Computed values

monoclinic hafnia, yttrium at the hafnium position, charge 0, spin 1/2, about C1 symmetry, nucleus: Y with 7 O at 2.16 to 2.37 Å, part of the defect, 2.37 Å from the atom with the most spin | hybrid DFT (HSE06) (remark: a lower, rearranged state exists; the isotropic part lacks core polarization) | smallest-magnitude principal component of A(⁸⁹Y): 2.56 MHz | ⁸⁹Y HFC principal value (middle in magnitude): 2.83 MHz | largest-magnitude principal component of A(⁸⁹Y): 3.10 MHz
β-Si3N4(0001) (6.0 NH2/nm², 6.0 NH/nm²), F atom (in F2Si; bonded to Si; one of 2 alike) of reacted SiF2 (turned into F2H2NSi (with NH2 from the slab, on Si)), surface coverage 0.67 nm⁻² | r2SCAN ΔSCF on r2SCAN+rVV10 geometries (remark: its lab check passed, but had no case like this; other products may be lower) | EB(F 1s) (adsorbate-free surface E_vac = 0, calibrated to one experimental line): 690.21 eV
gallium nitride, hydrogen-fluorine pair (H_i–F_N), charge +1, C1 symmetry, local vibrational mode: the highest of 4 | DFT (r2SCAN) | harmonic frequency: 1894 cm⁻¹ | harmonic frequency calculated in the 72-atom host supercell with one k-point: 1910 cm⁻¹ | harmonic wavenumber with deuterium substituted for the hydrogen atom of the defect: 1350 cm⁻¹
the gas-phase dissociation Hnacnac⁺ → CH3NC(CH3)CHCCH3⁺ (rearranged) + NHMe, parent molecule: N,N'-dimethyl-2,4-pentanediimine (enamine) | ωB97M-V//ωB97X-D3(BJ) (remark: not checked against measurements) | energy change on dissociation at 0 K: 2.63 eV
gas-phase reaction TaF5(AsH3) → TaF5 + AsH3 | ωB97M-V//PBE0-D3(BJ) (remark: not checked against measurements) | BDE at 298 K: 41.9 kJ/mol | Gibbs free energy of reaction at 298 K and 1 bar: -1 kJ/mol | Gibbs free energy of reaction at 500 K and 1 bar: -33 kJ/mol | Gibbs free energy of reaction at 700 K and 1 bar: -63 kJ/mol
bare Ru(0001) vs. a-SiO2 (4.1 OH/nm²), initial uptake of tricarbonyl(trimethylenemethane)ruthenium with no inhibitor, 10 Pa precursor partial pressure | transition-state theory on r2SCAN+rVV10 (no better than guessing on published processes) (remark: this method missed its lab check on sticking probabilities; first steps on ideal surfaces, not a film's selectivity; one patch of a glass that a learned potential made; the reference surface relaxed to a lower form; the slab has a lower form; this approach missed its lab check on selectivity; uptake on Ru(0001) may be too high) | log10(R_Ru(0001)/R_SiO2) for uptake at 150 °C: 7.6
the reaction SiBrI3* → SiI3* + Br* on Si-terminated tetragonal WSi2(112) | harmonic transition-state theory on rev-vdW-DF2 (remark: this method missed its lab check on barriers; the barrier may be far too high, as the path may not begin at the reactant's lowest pose; the saddle is mainly another motion than the bond's breaking; further bonds break past the saddle) | log10 of the backward rate constant in site⁻¹ s⁻¹ at 300 °C and unit coverages: 1.7 | log10 of the reactive sticking coefficient at 300 °C: 0.0
clean Si0.5Ge0.5(001)-2×1, band of the antisymmetric deformation of SiH3 bonded to Si (2 modes per cell) at the reacting site after the step SiH4(g) → SiH3* + H* (at the two atoms of one dimer (bare Si and bare Si)), 2.5 nm² surface cell | DFT-PBEsol (remark: not checked against measurements; the product may have lower forms; rough, from few k-points) | sum of the two in-plane components of the infrared intensity per cell: 110 km/mol